Computed values

Q: What does DD-PBE0 on HSE06 geometries give for the (Vac_O + Mg_Si) complex in α-quartz silica [No. 154] (charge -1, spin 1/2, about C1 symmetry, nucleus: Mg with 3 O at 1.82 to 1.85 Å, part of the defect, 3.22 Å from the atom with the most spin)?
A: The e²qQ/h for ²⁵Mg is 31.7 MHz and the local spin population from Voronoi analysis is 0.085 electrons.

Task: estimate the HSE06 result for the Vac_Mg defect in periclase (magnesium oxide) (charge +2, spin 2, about D4h symmetry, nucleus: Mg with 6 O at 2.00 to 2.25 Å, 2.25 Å from the atom with the most spin, mean of 4 alike) (remark: HSE06, which gave the structure, may spread the hole too far).
Answer: e²qQ/h for ²⁵Mg 5.57 MHz, nuclear quadrupole coupling asymmetry η 0.17, local spin population from Voronoi analysis 0.006 electrons, atomic s spin population ρ_s (PAW sphere) -0.002 electrons, p-orbital spin population in the atom's PAW sphere 0.001 electrons and atomic d spin population ρ_d (PAW sphere) 0.002 electrons

Task: estimate the HSE06 result for the Mg_In defect in bixbyite indium oxide (charge +1, spin 1, on the In site with 6 O at a mean 2.19 Å, about C1 symmetry, nucleus: Mg with 6 O at 2.06 to 2.20 Å, part of the defect, 2.2 Å from the atom with the most spin) (remark: a lower, rearranged state exists).
Answer: e²qQ/h for ²⁵Mg 5.57 MHz, nuclear quadrupole coupling asymmetry η 0.39, local spin population from Voronoi analysis -0.013 electrons, atomic s spin population ρ_s (PAW sphere) -0.003 electrons, p-orbital spin population in the atom's PAW sphere -0.003 electrons and atomic d spin population ρ_d (PAW sphere) -0.001 electrons

Task: estimate the DD-PBE0 on HSE06 geometries result for the Mg_Hf defect in monoclinic hafnium oxide (charge -1, spin 1/2, about C1 symmetry, nucleus: Mg with 6 O at 2.02 to 2.25 Å, part of the defect, 2.17 Å from the atom with the most spin) (remark: this charge is never the stable one).
Answer: e²qQ/h for ²⁵Mg 4.71 MHz and local spin population from Voronoi analysis -0.004 electrons